Q: What does DFT (r2SCAN) give for Ge incorporated on the N sublattice (GeN) in Al1 N1 (M$_{tot}$ = 0 μ_B at q = +5, M$_{tot}$ = 1 μ_B at q = +4) (remark: one charge is never the lowest (negative U); an unsure charge correction; this method missed its lab check)?
A: The (4+/5+) transition level above the valence band is 0.76 eV and the (4+/5+) transition level below the conduction band is 4.15 eV.

Task: estimate the LAK result for TiRuP (P-62m) (r2SCAN structure).
Answer: ballistic conductance per unit area across the (0001) plane 0.707 ×10¹⁵ S/m², ballistic conductance per unit area across the (10-10) plane 0.326 ×10¹⁵ S/m², ballistic conductance per unit area across the (11-20) plane 0.324 ×10¹⁵ S/m² and ballistic conductance per unit area across the (10-11) plane 0.628 ×10¹⁵ S/m²

Q: What does r²SCAN+rVV10 give for a C atom (in C3H9Si; bonded to 3 H and Si; one of 3 alike) of the adsorbed product of the step O-H* + SiMe3(NMe2) → O-SiMe3* + HNMe2 on silicon (111) surface with one OH bonded to every outermost atom (adsorbed at an areal density of 0.87/nm²) (remark: an idealized termination; the product may have lower forms)?
A: The d(C–H) is 1.09 Å, the d(C–Si) is 1.86 Å and the z − z(top heavy atom of the adsorbate-free surface) is 2.2 Å.

Q: What does HSE06 on r²SCAN geometries give for an O atom (bonded to 1 In, 1 Ga and 1 Zn; 2.83 Å from the defect) at an O vacancy (charge +2; the missing O was bonded to 2 In, 1 Ga and 1 Zn; nearest metals Zn at 2.2 Å, In at 2.5 Å, In at 2.6 Å, Ga at 3.0 Å and Ga at 3.3 Å) in amorphous InGaZnO$_{4}$ with a low mass density of 5.53 g cm⁻³ (remark: such values missed their lab check; a learned potential made the glass; includes a lasting rearrangement of the glass)?
A: The NQCC C_Q for ¹⁷O is 5.62 MHz.